GaAs (space group F-43m), Ge on Ga's site at the As core of the Lomer edge dislocation, Burgers vector 1/2⟨110⟩, line along ⟨110⟩, glide plane (001), core structure: 5/7 ring, one defect per 16.0 Å of line; r2SCAN meta-GGA (remark: the crystal between the cell's cores is strongly sheared); d$_{NN}$(Ge), bulk, q = +1 2.46 angstrom; Löwdin partial charge of Ge in the bulk for the +1 charge state 0.25 e
silicon carbide (space group F$\bar{4}$3m), Ge dopant on the Si sublattice at the C-core Lomer dislocation (pure edge), Burgers vector 1/2⟨110⟩, line along ⟨110⟩, glide plane (001), core structure: 5/7 ring, one defect per 12.3 Å of line; r2SCAN meta-GGA (remark: the crystal between the cell's cores is strongly sheared); d$_{NN}$(Ge), bulk, q = 0 1.96 angstrom; Löwdin partial charge of Ge in the bulk for the 0 charge state 0.88 e; bulk defect relaxation volume (q = 0) 3.0 Å3